Computed values

ScSb3S6 (Pmn21, orthorhombic)
functional: r²SCAN+rVV10
energy of formation: -0.75 eV per atom

Ga2GeO5 (Pnnm)
functional: r²SCAN
energy of formation: -1.97 eV per atom

VSF (P-1, triclinic)
functional: r²SCAN+rVV10
energy of formation: -2.04 eV per atom

SnSe3 (C2/m, monoclinic)
functional: r²SCAN+rVV10
energy of formation: -0.18 eV per atom